Calculated properties

formula	case	method	remark	Maxwellian electron-impact ionization rate coefficient at T_e = 2 eV [m³/s]	Maxwellian electron-impact ionization rate coefficient at T_e = 3 eV [m³/s]	Maxwellian electron-impact ionization rate coefficient at T_e = 5 eV [m³/s]	Maxwellian electron-impact ionization rate coefficient at T_e = 10 eV [m³/s]
gaseous MoCl(NH2)	name: amidochloromolybdenum	binary-encounter-Bethe (BEB) theory on Hartree-Fock orbitals with an ωB97M-V threshold	not checked against measurements; Hartree-Fock's electronic state may differ from DFT's	4.4e-16	3.1e-15	1.8e-14	8.4e-14
gaseous SeMe(NCO)	name: (isocyanato)(methyl)selenium	binary-encounter-Bethe (BEB) theory on Hartree-Fock orbitals with an ωB97M-V threshold	not checked against measurements	3.8e-16	2.5e-15	1.5e-14	7.3e-14
gaseous Si(OMe)2	name: dimethoxosilicon	binary-encounter-Bethe (BEB) theory on Hartree-Fock orbitals with an ωB97M-V threshold	not checked against measurements	2.9e-16	2.2e-15	1.4e-14	7.3e-14
gaseous Hf(vinyl)4	name: tetravinylhafnium	binary-encounter-Bethe (BEB) theory on Hartree-Fock orbitals with an ωB97M-V threshold	not checked against measurements; Hartree-Fock's electronic state may differ from DFT's	8.2e-16	6.2e-15	3.7e-14	1.8e-13
gaseous dmp	name: 3-dimethylaminopropyl radical	binary-encounter-Bethe (BEB) theory on Hartree-Fock orbitals with an ωB97M-V threshold	not checked against measurements	4.1e-16	2.9e-15	1.9e-14	1e-13
gaseous MoO2(OEt)	name: ethoxodioxomolybdenum	binary-encounter-Bethe (BEB) theory on Hartree-Fock orbitals with an ωB97M-V threshold	not checked against measurements; Hartree-Fock's electronic state may differ from DFT's	1.7e-16	1.5e-15	1.2e-14	7.1e-14
gaseous YCl3	name: yttrium trichloride	binary-encounter-Bethe (BEB) theory on Hartree-Fock orbitals with an ωB97M-V threshold	not checked against measurements; Hartree-Fock's electronic state may differ from DFT's	2.1e-16	2.2e-15	1.7e-14	9.2e-14
gaseous GaMe(SMe)	name: (methanethiolato)(methyl)gallium	binary-encounter-Bethe (BEB) theory on Hartree-Fock orbitals with an ωB97M-V threshold	not checked against measurements	7.8e-16	4.6e-15	2.4e-14	1e-13